[r2SCAN+rVV10] F₂ adsorption complex on an isolated two-dimensional WSe₂ single layer, coverage 0.66 per nm², reacted: split into 2 × F (on Se), 1 F-F bond opened: shortest F-Se bond length between adsorbate and surface = 1.84 Å
[r2SCAN+rVV10] Si₀.₅Ge₀.₅(100)-(2×1), with one H on each dimer atom, after adsorbing 4.9 HF per nm², A = 1.23 nm² per surface cell (remark: a rebuilt layer, which a real surface needn't reach; one random arrangement of the alloy): mean net atomic charge (Bader) before modification, surface Si that gains 1 added H neighbours = 0.36 e, mean net atomic charge (Bader) after modification, surface Si with 1 added H neighbors = 1.06 e, bond distance before modification, averaged over the intact back bonds to the Ge and Si neighbors of surface Si that goes on to bind 1 added H = 2.377 Å, average intact back-bond distance to Ge and Si on the modified surface, for surface Si coordinated by 1 added H = 2.363 Å
[a mean-field microkinetic model on r2SCAN+rVV10//rev-vdW-DF2 (worse than guessing on published processes)] thermal (plasma-free) ALD of Rh on Rh(111), RhH(CO)₄ + H₂O₂ chemistry, doses: 10 Pa for 2 s then 100 Pa for 10 s, with 5 s purges (remark: this model missed its lab check; the model has no sink for the precursor's carbon, so any that stays limits growth; the slab's lower magnetic state isn't used): lower limit of the ALD temperature window (scanned from 50 to 400 °C) = 50 °C
[RPBE//r2SCAN+rVV10] otherwise H-covered GaN(0001), reaction CH3* + H* → CH4(g) (recombinative desorption) at two neighbouring top atoms (In-CH3 and Ga-H), H on three top atoms in four, 1.05 nm² cell (remark: r2SCAN+rVV10 missed its lab check on barriers): ΔE‡ = 2.45 eV, reverse activation energy from the adsorbed products = 1.72 eV
[one-shot HSE06 on r2SCAN+rVV10 orbitals and geometries] freestanding (111)-oriented monoclinic Hf₀.₅Zr₀.₅O₂ (P21/c) thin film with a thickness of 5 cation layers, Hf/Zr in alternate layers, double-sided adsorption, 3 H₂O per side, cell area 49 Å² (remark: the same calculation in r2SCAN+rVV10 missed its lab check): γ_surf (mean of both faces, relative to the crystal and free H2O at 0 K) = 0.1 J/m², E_ads per H₂O on the clean slab (negative if exothermic) = -1.224 eV
[HSE06 + transition-state theory with r2SCAN prefactors] hydrogen interstitial (H_i) in amorphous In₂O₃, 180-atom model no. 1 (remark: a learned potential made the glass; the activation energy is too high, to judge by measurements): effective activation energy of defect diffusion, charge state +1, 100 to 400 °C = 1.06 eV, log10 of the diffusion pre-exponential factor D0 in cm²/s, charge state +1, 100 to 400 °C = -2.2
[B2GP-PLYP-D3(BJ)//ωB97X-D3(BJ)] Fe(CO)(NO)₂⁻ formation through loss of neutral CO in DEA to gaseous Fe(CO)₂(NO)₂ (remark: not checked against measurements): thermochemical threshold at 0 K = -0.24 eV
[DFT-r2SCAN] amorphous phase of In-Ga-Zn-O with 3:1:1 cation stoichiometry, O atom (bonded to 3 In; 3.30 Å from the defect) at interstitial H (charge -1; as a hydroxyl; nearest metals In at 2.7 Å, In at 2.8 Å, In at 2.9 Å, Ga at 2.9 Å and Zn at 3.1 Å) (remark: such values missed their lab check; a learned potential made the glass; it may ionize in a larger cell; metals trap two of the electrons, and in HSE06 such forms are almost never as stable as charge +1; includes a lasting rearrangement of the glass): ¹⁷O NMR quadrupolar coupling parameter C_Q = 2.08 MHz, EFG asymmetry parameter η = 0.66
[DFT-PBEsol] 4H-silicon carbide, Sn_C defect, 4H host, defect with net charge +2 on the hexagonal carbon lattice site (remark: rough, as its electronic state depends on the k-points): nearest-neighbor Sn–Si distance = 2.30 Å, d(Sn–Si) for the 2nd–4th nearest Si atoms = 2.35 Å
[r2SCAN+rVV10] Si(100)-(2×1), with one OH and one H on each dimer, and every OH on the same side of the row, surface O atom (bonded to H and Si, and to B of the adsorbate; level with the adsorbate-free surface's top heavy atom) beside intact adsorbed BH3, coverage 0.85 per nm²: internuclear distance of the oxygen-hydrogen bond = 0.97 Å, internuclear distance of the oxygen-silicon bond = 1.73 Å, O–B bond length to the adsorbate = 1.62 Å
[PBEsol on rescaled r2SCAN geometries] Cu (space group Fm-3m), C-Cl pair (interstitial C and Cl on Cu's site), 108-site supercell, 3.93 Å apart, sharing 1 host neighbour, C beside 6 Cu (remark: not checked against measurements; may not be converged with the k-mesh): E_bind (> 0 attractive, < 0 repulsive) = 0.001 eV
[DFT-HSE06] Ge-doped m-ZrO₂ (P21/c), 12.5 cat% Ge, relaxed lattice parameters and positions (zero stress), one Zr₂₈Ge₄O₆₄ SQS, no configurational averaging (remark: not checked against measurements; the monoclinic phase is strongly distorted): orientationally averaged ε∞ = 4.43